{"formula": "diffusion of Cd along the fcc Cu Σ5 (310)[001] symmetric tilt GB", "xc": "RPBE", "remark": "the same calculation in r2SCAN missed its lab check", "Arrhenius activation energy for diffusion along [1-30], including any point-defect formation term [eV]": 1.49}